Crystal	Symmetry	System	Method	Remark	Result
anti-B-sesquioxide-type Mg3N2	C2/m	(100) surface, 15.3 Å film	DFT-LDA	-	VBM depth below vacuum 4.43 eV
intermetallic MnNiZn₆	P4/mmm	-	rev-vdW-DF2	-	density of electronic states g(E) within roughly 0.4 eV on either side of the Fermi level 0.405 states/eV per atom; spin polarisation near the Fermi level -10.16 %; largest atomic spin magnetic moment 2.785 μB
ilmenite-type MgGeO₃	-	point defect Au_Ge, 1-in-14 replacement	GGA-PBEsol	-	net μ_spin per cell 1 μB; largest atomic spin magnetic moment 0.355 μB
intermetallic TiNbZn₆	P4/mmm	-	SevenNet-0 (machine-learned potential)	-	average volume per atom 15.2 Å³/atom
Ni2CuIn2	P3m1	(11-20) surface, 6.3 Å film	DFT-LDA	-	density of electronic states g(E) within roughly 0.2 eV on either side of the Fermi level 0.629 states/eV per atom
orthorhombic CaVO₃	-	-	vdW-DF-cx	-	density of electronic states g(E) within roughly 0.4 eV on either side of the Fermi level 0.361 states/eV per atom
Al₂NP	Pmc2₁	point defect O_N, 1-in-16 replacement	DFT-LDA	doubtful: it includes the strain energy of another functional's geometry	substitutional energy -1.06 eV
intermetallic LaGa₆(101)	P4/nbm	4.7 Å slab	GGA-PBEsol	-	γ_surf 0.88 J m-2
intermetallic BaCa₂Mg₉	R-3m	point defect Ti_Ca, doped with 25% titanium	GGA-PBEsol	-	a-axis length 6.168 Å; unit-cell edge length c 29.54 Å; average of the 16 shortest interatomic distances from the doping site 3.588 Å; ΔV/V (per-atom volumes) -3.506 %
SnSeO₅	C2/c	-	GGA-PBEsol	-	average volume per atom 14.4 Å³/atom
LiLa₂AuO₂Te₂	P-4m2	point defect N_O (site 2 of 2), 1-in-8 replacement	GGA-PBEsol	-	substitutional energy 4.26 eV
V5MnSi2	P-4m2	-	r²SCAN	doubtful: the average over energy may be far from the value at the Fermi level itself, and can even change the other way	density of electronic states g(E) within roughly 0.4 eV on either side of the Fermi level 0.791 states/eV per atom
intermetallic TaW₂Mo	-	(010) slab, about 11 Å thick, orientation given in the ordered crystal's axes, with titanium in place of the outermost molybdenum	HSE	-	calculated band gap 0.00 eV
ordered MnAl₀.₇₅Ga₂.₂₅	P2/m	-	GGA-PBEsol	-	magnetization M 0.24 μB per atom
W	Pm-3n	Na substituting for W (14-fold site), 1 in 32	GGA-PBEsol	-	density of electronic states g(E) within roughly 0.4 eV on either side of the Fermi level 0.479 states/eV per atom
chromium tantalum carbide (Cr₂Ta₂C₃)	P-1	point defect Zr_Ta, 1-in-10 replacement	HSE	-	density of electronic states g(E) within roughly 0.4 eV on either side of the Fermi level 0.262 states/eV per atom